O5 Ta2 (space group Cmmm) / DFT-PBEsol (remark: doubtful) / electron effective mass m* 0.39 m_e
Ge1 Si7 (space group R3m) / DFT (LDA) / electron effective mass m* 0.26 m_e
Cd6 Hg1 Te7 (space group R3m) / r2SCAN+D3(BJ) / electron effective mass m* 0.06 m_e
Al1 Ga1 In1 N3 (space group Cm) / DFT (r2SCAN) / electron effective mass m* 0.18 m_e
As1 Ca4 K1 O3 (space group P-6m2), -2% biaxial strain in the (10-10) plane / DFT-PBEsol / electron effective mass m* 0.38 m_e
Ca2ZrTiO6 (space group I4/m) / DFT (LDA) (remark: doubtful) / electron effective mass m* 0.92 m_e
elpasolite Cs2NaBiF6 (space group Fm-3m) / DFT-PBE / electron effective mass m* 2.71 m_e
Al1 Cd1 Sc1 Te4 (space group I-4) / DFT (r2SCAN) / electron effective mass m* 0.45 m_e
Cu2 O1 (space group Pn-3m) / DFT-PBEsol / electron effective mass m* 0.94 m_e; vs measured: electron mass 0.99 m_e (cuprite, polaron mass, before polaron correction)
HgZn5Se6 (space group Pm) / DFT (LDA) / electron effective mass m* 0.06 m_e
Ge1 O8 Ti3 (space group P312), -4.5% uniaxial strain along [0001] / DFT-PBEsol / electron effective mass m* 1.56 m_e
SnGeSe4 (space group I-4), +1.5% biaxial strain in the (001) plane / DFT-PBE / electron effective mass m* 0.29 m_e
14H-SiC, -2.4% biaxial strain in the (0001) plane / DFT-PBE / electron effective mass m* 0.50 m_e; vs measured: unstrained SiC (α, wurtzite, P63mc): electron mass 0.6 m_e
Al1 Ga2 N4 Sc1 (space group P-42m), +1% biaxial strain in the (001) plane, other dimensions held / DFT-PBEsol / electron effective mass m* 0.26 m_e
Ge3 N8 Zr3 (space group R3) / DFT (r2SCAN) / electron effective mass m* 2.03 m_e
Hf1 O6 Pb1 Sn1 Sr1 (space group Pmmm), at 3 GPa / DFT-PBE (remark: doubtful) / electron effective mass m* 0.52 m_e